At the r2SCAN+rVV10 level, a short-circuited Hf(0001)/wurtzite Ga0.67Sc0.33N(0001)/Hf(0001) capacitor (8 cation planes thick, ordered alloy with zigzag chains of the rarer cation, hcp Hf strained to fit the film, single domain, at the interface that the polarization points toward) (remark: not checked against measurements; an interface reacted; the film reconstructed here) shows an areal density of N(film)–Hf(electrode) contacts of 42.3 per nm², a min. contact length (film N to electrode Hf) of 2.05 angstrom, a mean separation of film N and electrode Hf atoms in contact across the interface of 2.10 angstrom, an areal density of Ga(film)–Hf(electrode) contacts of 28.2 per nm², a min. contact length (film Ga to electrode Hf) of 2.83 angstrom and a mean separation of film Ga and electrode Hf atoms in contact across the interface of 3.10 angstrom. According to HSE06 (relaxed in HSE06), one added water molecule, intact or split into two hydroxyls, in amorphous In-Zn oxide (In:Zn = 2:1) (at a site beside a void where it rests at charge 0 as two hydroxyls, with O bonded to In at 2.26 Å, In at 2.27 Å, In at 2.31 Å, and O bonded to Zn at 1.99 Å, In at 2.18 Å, Zn at 2.25 Å, Fermi level at the conduction band minimum, against water vapour) (remark: a learned potential made the glass; not checked against measurements, and a related check on crystals missed; without dispersion; one site in one model; the glass itself moved as HSE06 relaxed it) has an energy of formation for charge state 0 of -1.53 eV. According to r2SCAN with semicore states, an O atom (bonded to 1 Ga and 3 Zn at 1.84 to 2.20 Å) in gallium zinc oxide (amorphous, 1 Ga per 1 Zn) (non-defective cell, melt-quench realization 8) (remark: such values missed their lab check; a learned potential made the glass; the sign means little, as η is near 1) has a ¹⁷O NMR quadrupolar coupling parameter C_Q of -3.36 MHz. According to PBE0-D3(BJ)/SMD//B3LYP-D4, Y–O bond cleavage by F⁻ in the yttrium silicate cluster model Y(OH)2(H2O)-OSi(OH)3 in aqueous solution (microsolvated by 3 extra waters, 1 mol/L etchant, metal binds the entering ligand first) (remark: this method missed its lab check; includes the metal's uptake of water; the metal may hold too few waters; forms with a further bridge, which can be much lower, were left out) has a free energy of the Y–F bond-forming transition state TS1 relative to the isolated reactants at 25 °C of -4.5 kJ/mol, a Gibbs energy with respect to the infinitely separated reactants of the intermediate with the bond intact and a new group other than water coordinated to the metal at 25 °C of -45.9 kJ/mol, a relative free energy of TS2 at 25 °C (Y-O cleavage, separated reactants taken as zero) of -12.4 kJ/mol and a free energy of the product complex with respect to the isolated reactants at 25 °C of -39.0 kJ/mol. At the HSE06 on r2SCAN geometries level, a Ga atom (bonded to 4 O and 1 H; to 4 O without the defect; 1.73 Å from the defect) at interstitial H (charge -1; as H on metal; nearest metals Zn at 1.7 Å, Ga at 1.7 Å, Ga at 2.6 Å, Ga at 2.6 Å and Ga at 3.3 Å) in amorphous Ga-Zn oxide (Ga:Zn = 5:1) (remark: such values missed their lab check; a learned potential made the glass; usually not the lowest form at this charge) shows a ⁷¹Ga quadrupolar coupling constant C_Q of 22.8 MHz. According to r2SCAN molecular dynamics, a knocked-on antimony atom in AlSb (F-43m) (PKA bonded to 4 Al, 144-atom supercell, T = 0 K, recoil about 3° off [100] and 52° from the direction to a bonded neighbor, impact parameter 2.0 Å with the Al atom 4.7 Å ahead) (remark: not checked against measurements; from the kinematics of one head-on collision with a free atom) has a kinematic threshold energy Eth of incident Xe ions for any lasting lattice damage of 12.5 eV and an electron beam energy threshold for any lasting displacement damage of 474 keV. According to DFT (PBEsol), the band of the symmetric Hf-O stretch of O bonded to C and Hf (one mode per cell) at the reacting site after the step O-Hf(OMe)3* → O-HfH(OMe)2* + H2C=O (earlier: Hf(OMe)4 monomer binds at O-H and loses OMe as MeOH) on SiO2(101) (α-cristobalite, 4.9 single silanols/nm²) (1.6 nm² supercell) (remark: another conformer than in r2SCAN+rVV10; the product may have lower forms) has an average length of the stretching bonds of 1.977 angstrom. At the DD-r2SCAN level, the (N_O + N_O) complex in hexagonal GeO2 (minimum-energy configuration at every charge state) (remark: not checked against measurements) shows a V_rel (q = +1, EF = VBM) of -23.8 Å3 and a charge-state +1 relaxation volume, Fermi level pinned to the conduction band edge of -16.2 Å3. At the harmonic transition-state theory on rev-vdW-DF2 level, the reaction ZrCpCl2* → ZrCpCl* + Cl* on Al-terminated D023-ZrAl3(110) (remark: this method missed its lab check on barriers) shows a lg(k_fwd/s⁻¹) at 200 °C of 8.8, a lg(k_fwd/s⁻¹) at 300 °C of 9.5, a lg(k_fwd/s⁻¹) at 400 °C of 10.0 and a log10(k_rev/s⁻¹) at 300 °C, per site at unit coverages of 7.5. According to r2SCAN meta-GGA, an In atom (bonded to 5 O; 2.94 Å from the defect) at interstitial H (charge -1; as a hydroxyl; nearest metals In at 2.6 Å, In at 2.7 Å, In at 2.9 Å, In at 3.2 Å and In at 3.2 Å) in amorphous In2O3 (remark: such values missed their lab check, which had only other elements; a learned potential made the glass; metals trap two of the electrons, and in HSE06 such forms are almost never as stable as charge +1; includes a lasting rearrangement of the glass) has a ¹¹⁵In quadrupolar coupling constant C_Q of 172 MHz and an EFG tensor asymmetry of 0.48. At the HSE06 on r2SCAN geometries level, an O atom (bonded to 2 In, 1 Ga and 1 Zn; 2.53 Å from the defect) at an O vacancy holding one H (charge -1; as H on metal; the missing O was bonded to 2 In and 2 Zn; nearest metals Zn at 1.7 Å, In at 1.9 Å, Zn at 2.2 Å, In at 2.4 Å and Zn at 3.3 Å) in amorphous multicomponent oxide with In, Ga and Zn cations in a mole ratio of 3:1:1 (remark: such values missed their lab check; a learned potential made the glass; it may ionize in a larger cell; metals trap two of the electrons, and in HSE06 such forms are almost never as stable as charge +1) shows a ¹⁷O NMR quadrupolar coupling parameter C_Q of -1.29 MHz. At the r2SCAN+rVV10 level, Ca/Sn co-substituted GaN in the layered hexagonal phase, kept flat, with cation-site fractions of 12.5% and 12.5%, respectively (zero external stress, random alloy modelled by one Ga36Ca6Sn6N48 SQS) shows a mean qB(Ga) of 1.67 e, a mean qB(Sn) of 2.11 e, a mean qB(Ca) of 1.43 e and a mean qB(N) of -1.69 e.